Simulation summary

1. L11 NiCu (space group R-3m), (11-20) surface, 3.7 Å film: PBE calculated band gap 0.00 eV
2. RuCo₅ (space group No. 10), (001) surface, d_slab = 6.2 Å: PBE surface energy 2.25 J/m²
3. CdI2-type iron(II) iodide, 2D form, 1L nanosheet: rev-vdW-DF2 (remark: not the ground state) density of states within about 0.2 eV of the Fermi level 1.105 states/eV per atom, spin polarisation near the Fermi level -96.78 %, largest spin moment on one atom 3.362 μB
4. wurtzite gallium antimonide, (112̄0) surface, d_slab = 4.4 Å: PBE mean distance to the nearest neighbour 2.635 Å, distance between the film's outermost nuclei 2.732 Å, shortest distance between two atoms 2.635 Å
5. ordered Hf₀.₅Ti₀.₅Se₂ (space group No. 164): r2SCAN+D3(BJ) lattice constant a 3.653 Å, lattice constant c 12.20 Å
6. Heusler Ru2TiSn (space group Fm-3m), (110) surface, 4.4 Å film: r2SCAN (remark: doubtful) density of states within about 0.2 eV of the Fermi level 0.730 states/eV per atom
7. HfZr₂S₆ (space group No. 12): r2SCAN+rVV10 calculated widest gap near the Fermi level 0.982 eV, calculated gap between filled and empty levels 0.982 eV
8. Na₄H₃F (space group No. 221): HSE06@PBE calculated band gap 4.96 eV
9. GaBNP (space group No. 160), (112̄0) surface, d_slab = 9.6 Å: AM05 ionization potential 5.02 eV
10. TaW2Mo2N5 (space group P3m1), neutral Mo vacancy (site 1 of 2), 40-atom cell, from the pure elements: PET-OMat-S (machine-learned potential) defect formation energy -1.15 eV
11. ordered Ga₀.₅Al₀.₅N (space group No. 160), (112̄0) surface, d_slab = 6.3 Å: LDA ionization potential 5.98 eV
12. CaIn (space group No. 139): PBEsol density of states within about 0.4 eV of the Fermi level 0.451 states/eV per atom
13. Ti₅CN₄ (space group No. 71): PBE energy of formation -1.59 eV per atom
14. face-centered cubic silver, (001) surface, d_slab = 8.1 Å: PBEsol mean distance to the nearest neighbour 2.842 Å, distance between the film's outermost nuclei 6.028 Å, shortest distance between two atoms 2.842 Å
15. RuNiSi₂ (space group No. 4), (001) surface, d_slab = 9.1 Å: PBE (remark: doubtful: it includes the strain energy of another functional's geometry) surface energy 1.82 J/m²
16. ScGaAl₂N₄ (space group No. 111), Pb(Al), 1/8 substitution: PBEsol net spin moment of the cell 0.925 μB, largest spin moment on one atom 0.129 μB